Simulation summary

formula; symmetry; system; functional; remark; result
hafnium carbide HfC; -; film, in (001) orientation,, about 12 Å thick, with V for the outermost Hf; GGA-PBEsol; -; vacuum work function 4.53 eV
zirconium ruthenium nitride ZrRuN2; No. 166; (11-20) facet, 8.3 Å film; GGA-PBEsol; doubtful: it includes the strain energy of another functional's geometry; γ_surf 3.12 J/m^2
ordered Sn0.5Si0.5O2; No. 65; neutral Sn(Si), under +0.8% of biaxial strain in the (001) plane ({001} on the underlying tetragonal axes), 24-atom cell; GGA-PBEsol; -; "average outward relaxation of the first-neighbor shell around the defect 0.183 Å; largest host-atom relaxation distance 0.216 Å"
FeSi-type ReSi; -; Cd(Re), 1 in 16; GGA-PBEsol; -; "unit cell dimension a 4.784 Å; average distance from the dopant site to its 13 nearest neighbors 2.788 Å; relative change in volume per atom 1.271 %"
titanium sulfide TiS2; No. 164; -; PBE+D3(BJ); -; "density of electronic states g(E) within roughly 0.2 eV on either side of the Fermi level 0.180 states/eV per atom; average Fermi velocity 3.354 10⁵ m/s"
Cd4Mg2SSe5; No. 156; -; r2SCAN+rVV10; -; effective mass of electrons 0.16 m0
ordered AlP0.4As0.6; No. 160; (11-20) facet, 8.0 Å film; HSE; -; electron affinity χ 4.04 eV
intermetallic SrBi3; No. 221; (111) facet, 8.6 Å film; revPBE+D3(BJ); -; density of electronic states g(E) within roughly 0.2 eV on either side of the Fermi level 0.608 states/eV per atom
gallium aluminum arsenide GaAl2As3; No. 44; neutral Al(i), 30-atom cell; GGA-PBEsol; -; largest host-atom relaxation distance 0.330 Å
intermetallic GdPt3; No. 221; (111) facet, 11.8 Å film; rev-vdW-DF2+U; -; vacuum work function 4.53 eV
TiVO4; P-421m; (100) surface, 9.1 Å film; GGA-PBEsol; doubtful; vacuum work function 5.63 eV
Li3As; Fm-3m; (110) surface, 15.2 Å film; vdW-DF; -; ionization potential (IP) 3.86 eV